HSE06 on r2SCAN geometries predicts that the TED in GaN (P63mc, no. 186) (Burgers vector 1/3⟨11-20⟩, line along [0001], glide plane (1-100), core structure: 8 ring, dipole array with cores 18 Å apart) (remark: not checked against measurements) has an E/L (core + elastic) of 2.457 eV/Å.